HSE predicts that Si on Y's site next to interstitial H in cubic Y2O3 [Ia-3] (charge +1, spin 1/2, on the Y site with 6 O at a mean 2.28 Å, about C1 symmetry, nucleus: O with 1 Si at 1.66 Å and 3 Y at 2.37 to 2.68 Å, 1.66 Å from the atom with the most spin) (remark: this charge is never the stable one) has a Np↑ − Np↓ in the atom's PAW sphere of 0.037 electrons. HSE predicts that a pair made of a germanium-for-zirconium substitution and a silicon-for-zirconium substitution (Ge(Zr)–Si(Zr)) in m-ZrO2 (charge +1, spin 1/2, about C1 symmetry, nucleus: O with 1 Si at 1.67 Å and 2 Zr at 2.44 to 2.61 Å, 2.14 Å from the atom with the most spin) has a Np↑ − Np↓ in the atom's PAW sphere of 0.334 electrons. HSE gives a pair made of a nitrogen-for-oxygen substitution and a zinc-for-indium substitution (N(O)–Zn(In)) in c-In2O3 (charge -1, spin 1/2, on the In site with 6 O at a mean 2.19 Å, about C1 symmetry, nucleus: N with 3 In at 2.11 to 2.16 Å, part of the defect and with the most spin) a Np↑ − Np↓ in the atom's PAW sphere of 0.558 electrons. HSE predicts that Ru on Al's site in wurtzite AlN [P63mc] (charge -1, spin 1, about C3v symmetry, nucleus: N with 4 Al at 1.86 to 1.89 Å, 4.8 Å from the atom with the most spin, mean of 6 alike) (remark: the ground state is unsure) has a Np↑ − Np↓ in the atom's PAW sphere of 0.004 electrons.